{"compound": "Cl1 O3 Tl1", "space_group": "No. 160", "system": "neutral Tl-site vacancy, 35-atom host supercell", "method": "r²SCAN", "remark": "doubtful", "total spin moment ms of the cell [Bohr magnetons]": 0.387, "largest local magnetic moment (spin contribution) [Bohr magnetons]": 0.020}
{"compound": "Cu2 Mg1 S4 Si1", "space_group": "No. 31", "system": "As atom occupying a Si lattice site, 1 in every 4 substituted", "method": "mBJ", "total spin moment ms of the cell [Bohr magnetons]": 1, "largest local magnetic moment (spin contribution) [Bohr magnetons]": 0.152}
{"compound": "delafossite CuInO2", "space_group": "R-3m", "system": "Mn substituting for In, 1 in 7", "method": "MGGAC", "total spin moment ms of the cell [Bohr magnetons]": 4.002, "largest local magnetic moment (spin contribution) [Bohr magnetons]": 4.040}
{"compound": "O5 Si1 W1", "space_group": "No. 15", "system": "Sb atom occupying a Si lattice site, 1 in every 4 substituted", "method": "GGA-PBEsol", "total spin moment ms of the cell [Bohr magnetons]": 1, "largest local magnetic moment (spin contribution) [Bohr magnetons]": 0.106}
{"compound": "K1 O8 V3", "space_group": "No. 11", "system": "Ba atom occupying a K lattice site, 1 in every 4 substituted", "method": "r²SCAN", "total spin moment ms of the cell [Bohr magnetons]": 1, "largest local magnetic moment (spin contribution) [Bohr magnetons]": 0.535}
{"compound": "Mg2 Se1 Te5 Zn4", "space_group": "No. 156", "system": "neutral Zn-on-Te antisite (site 5 of 5), 36-atom host supercell", "method": "r²SCAN", "remark": "doubtful", "total spin moment ms of the cell [Bohr magnetons]": 2}
{"compound": "MnPt8", "space_group": "I4/mmm", "system": "Ni substituting for Pt (next to 1 Mn and 11 Pt), 1 in 24", "method": "r2SCAN+rVV10", "remark": "doubtful", "total spin moment ms of the cell [Bohr magnetons]": 16.89}
{"compound": "Ac1 Se4 Tl2 Y1", "space_group": "No. 10", "system": "Cd atom occupying a Tl lattice site (site 1 of 2), 1 in every 8 substituted", "method": "r²SCAN", "total spin moment ms of the cell [Bohr magnetons]": 1, "largest local magnetic moment (spin contribution) [Bohr magnetons]": 0.432}
{"compound": "Br1 I1 N2 Sr4", "space_group": "No. 166", "system": "neutral Sr-site vacancy (site 2 of 2), 32-atom host supercell", "method": "GGA-PBEsol", "total spin moment ms of the cell [Bohr magnetons]": 2, "largest local magnetic moment (spin contribution) [Bohr magnetons]": 0.513}
{"compound": "Bi2 Po2 Se1", "space_group": "No. 166", "system": "neutral Bi-site vacancy, 35-atom host supercell", "method": "rVV10", "remark": "doubtful: the moment doesn't fit the electron count, so bands are partly filled on this k-mesh", "total spin moment ms of the cell [Bohr magnetons]": 0.513, "largest local magnetic moment (spin contribution) [Bohr magnetons]": 0.079}
{"compound": "MgGd3O", "space_group": "R-3m", "system": "Mn substituting for Mg, 1 in 6", "method": "HSE", "total spin moment ms of the cell [Bohr magnetons]": 4.559, "largest local magnetic moment (spin contribution) [Bohr magnetons]": 7.115}
{"compound": "Cd3 Mg3 S4 Te2", "space_group": "No. 6", "system": "neutral Mg-site vacancy (site 1 of 3), 24-atom host supercell", "method": "r²SCAN", "remark": "doubtful: the moment doesn't fit the electron count, so bands are partly filled on this k-mesh", "total spin moment ms of the cell [Bohr magnetons]": 1.25, "largest local magnetic moment (spin contribution) [Bohr magnetons]": 0.289}
{"compound": "Al4 Cu5 Ni1", "space_group": "No. 156", "system": "Si atom occupying an Al lattice site (site 1 of 4), 25% Si-doped", "method": "r²SCAN", "remark": "doubtful", "total spin moment ms of the cell [Bohr magnetons]": 0.578, "largest local magnetic moment (spin contribution) [Bohr magnetons]": 0.540}
{"compound": "C2 Ga2 Ta1 V3", "space_group": "No. 156", "system": "Fe atom occupying a vanadium lattice site (site 1 of 3), 8.33% Fe-doped", "method": "r²SCAN", "remark": "doubtful", "total spin moment ms of the cell [Bohr magnetons]": 1.336}
{"compound": "Al1 Rb1 S2", "space_group": "No. 40", "system": "P atom occupying a S lattice site (5-fold site), 1 in every 16 substituted", "method": "DFT-LDA", "total spin moment ms of the cell [Bohr magnetons]": 1.002, "largest local magnetic moment (spin contribution) [Bohr magnetons]": 0.292}
{"compound": "Ga1 Nb1 O4", "space_group": "No. 12", "system": "Zn atom occupying a Ga lattice site, 16.7% Zn-doped", "method": "r2SCAN+rVV10", "total spin moment ms of the cell [Bohr magnetons]": 1, "largest local magnetic moment (spin contribution) [Bohr magnetons]": 0.246}
{"compound": "Al6 As5 Sb1", "space_group": "No. 156", "system": "Ti atom occupying an Al lattice site (site 6 of 6), 1 in every 24 substituted", "method": "r²SCAN", "total spin moment ms of the cell [Bohr magnetons]": 1, "largest local magnetic moment (spin contribution) [Bohr magnetons]": 0.785}
{"compound": "kagome-staircase Ni₃V₂O₈", "system": "Sb atom occupying a Ni lattice site (site 1 of 2), 1 in every 6 substituted", "method": "r²SCAN", "remark": "doubtful", "total spin moment ms of the cell [Bohr magnetons]": 7, "largest local magnetic moment (spin contribution) [Bohr magnetons]": 1.611}
{"compound": "Cd3 S1 Se4 Zn2", "space_group": "No. 8", "system": "neutral Zn-site vacancy (site 1 of 2), 30-atom host supercell", "method": "r2SCAN+D3(BJ)-ATM", "remark": "doubtful: the moment doesn't fit the electron count, so bands are partly filled on this k-mesh", "total spin moment ms of the cell [Bohr magnetons]": 1, "largest local magnetic moment (spin contribution) [Bohr magnetons]": 0.153}
{"compound": "ordered Ga₀.₆₂₅Al₀.₃₇₅P", "space_group": "No. 6", "system": "neutral Al-site vacancy (site 1 of 3), 32-atom host supercell", "method": "r²SCAN", "remark": "doubtful: the moment doesn't fit the electron count, so bands are partly filled on this k-mesh", "total spin moment ms of the cell [Bohr magnetons]": 1.111, "largest local magnetic moment (spin contribution) [Bohr magnetons]": 0.384}
{"compound": "α-Ge₃N₄", "system": "Mn atom occupying a Ge lattice site (site 2 of 2), 1 in every 12 substituted", "method": "optPBE-vdW", "total spin moment ms of the cell [Bohr magnetons]": 3, "largest local magnetic moment (spin contribution) [Bohr magnetons]": 2.523}
{"compound": "B1 Br2 O3 Rb1 Zn2", "space_group": "No. 155", "system": "S atom occupying a Br lattice site, 1 in every 8 substituted", "method": "r²SCAN", "total spin moment ms of the cell [Bohr magnetons]": 1, "largest local magnetic moment (spin contribution) [Bohr magnetons]": 0.577}
{"compound": "In2 S2 Te1", "space_group": "No. 109", "system": "Sb atom occupying a S lattice site, 1 in every 12 substituted", "method": "rev-vdW-DF2", "remark": "doubtful", "total spin moment ms of the cell [Bohr magnetons]": 0.329, "largest local magnetic moment (spin contribution) [Bohr magnetons]": 0.065}
{"compound": "Cl6 Co1 Tc1", "space_group": "No. 162", "system": "neutral H in an interstitial position, 24-atom host supercell", "method": "rVV10", "remark": "doubtful", "total spin moment ms of the cell [Bohr magnetons]": 1}
{"compound": "Al2 Bi1 La1 O6", "space_group": "No. 44", "system": "P atom occupying an O lattice site (site 2 of 3), 16.7% P-doped", "method": "HSE", "remark": "doubtful", "total spin moment ms of the cell [Bohr magnetons]": 0.250, "largest local magnetic moment (spin contribution) [Bohr magnetons]": 0.073}
{"compound": "Al3 N1 P2", "space_group": "No. 115", "system": "Te atom occupying a P lattice site (site 3 of 3), 1 in every 16 substituted", "method": "AK13", "remark": "doubtful", "total spin moment ms of the cell [Bohr magnetons]": 0.117, "largest local magnetic moment (spin contribution) [Bohr magnetons]": 0.003}
{"compound": "Ba1 O3 Ti1", "space_group": "No. 20", "system": "Ru atom occupying a Ti lattice site (site 1 of 2), 1 in every 6 substituted", "method": "r²SCAN", "total spin moment ms of the cell [Bohr magnetons]": 2, "largest local magnetic moment (spin contribution) [Bohr magnetons]": 1.242}
{"compound": "double perovskite MgLa₂ZrO₆", "system": "Sr atom occupying a La lattice site, 1 in every 8 substituted", "method": "GGA-PBEsol", "total spin moment ms of the cell [Bohr magnetons]": 0.942, "largest local magnetic moment (spin contribution) [Bohr magnetons]": 0.053}
{"compound": "In8 S1 Se4 Te3", "space_group": "No. 156", "system": "Br atom occupying a Se lattice site (site 3 of 4), 1 in every 12 substituted", "method": "SCAN+rVV10", "remark": "doubtful: the moment doesn't fit the electron count, so bands are partly filled on this k-mesh", "total spin moment ms of the cell [Bohr magnetons]": 0.649, "largest local magnetic moment (spin contribution) [Bohr magnetons]": 0.036}
{"compound": "Bi1 Cu1 Hf1 S4", "space_group": "No. 74", "system": "Ta atom occupying a Hf lattice site, 1 in every 4 substituted", "method": "AM05", "remark": "doubtful", "total spin moment ms of the cell [Bohr magnetons]": 0.110, "largest local magnetic moment (spin contribution) [Bohr magnetons]": 0.055}
{"compound": "Cd2 Cs3 Pb2 Rb1", "space_group": "No. 6", "system": "neutral Cs-site vacancy (site 3 of 3), 32-atom host supercell", "method": "GGA-PBEsol", "total spin moment ms of the cell [Bohr magnetons]": 0.999, "largest local magnetic moment (spin contribution) [Bohr magnetons]": 0.052}
{"compound": "monazite-type SrSeO₄", "system": "Sc atom occupying a Sr lattice site, 1 in every 4 substituted", "method": "r²SCAN", "total spin moment ms of the cell [Bohr magnetons]": 1, "largest local magnetic moment (spin contribution) [Bohr magnetons]": 0.339}